{"compound": "fluorine-modified silicon (100) (starting surface: clean, p(2×2) asymmetric dimers, amount added: 10.2 atoms/nm²)", "system": "recoil ejection of F from the surface, kick along the outward normal to the F atom, which has 1 F-Si bond to the surface and is outermost, 1.18 nm² cell at 0 K", "method": "r2SCAN", "remark": "Bader's method divides the host's own bonds unreliably", "mean partial charge from Bader analysis on the silicon attached to it before momentum transfer [e]": 0.93}